According to PBE+D3(BJ), ordered NbWS₃Te₀.₅Se₀.₅ (Pm) has a mean Te–neighbor distance (3 nearest neighbors) of 2.735 angstrom and a mean Se–neighbor distance (3 nearest neighbors) of 2.554 angstrom.
At the r2SCAN+D3(BJ) level, ordered HfSTe₀.₂₅Se₀.₇₅ (P1) shows a mean Te–neighbor distance (3 nearest neighbors) of 2.871 angstrom.
According to PBE+D3(BJ), Bi4AsTe3SeBr (Cm) has a mean Te–neighbor distance (3 nearest neighbors) of 3.041 angstrom and a mean Se–neighbor distance (3 nearest neighbors) of 2.955 angstrom.
At the rev-vdW-DF2 level, Mo4S3TeSe4 (Pm) shows a mean Te–neighbor distance (3 nearest neighbors) of 2.708 angstrom and a mean Se–neighbor distance (3 nearest neighbors) of 2.541 angstrom.
At the r2SCAN+D3(BJ) level, Bi₃SbS₂TeSe₃ (Cm) shows a mean Te–neighbor distance (3 nearest neighbors) of 2.981 angstrom and a mean Se–neighbor distance (3 nearest neighbors) of 2.903 angstrom.
At the r2SCAN+D3(BJ) level, HfSnTe₄ (P2/m) shows a mean Te–neighbor distance (3 nearest neighbors) of 2.923 angstrom.
At the PBE+D3(BJ) level, Bi₂InSbTe₆ (Cm) shows a mean Te–neighbor distance (3 nearest neighbors) of 3.059 angstrom.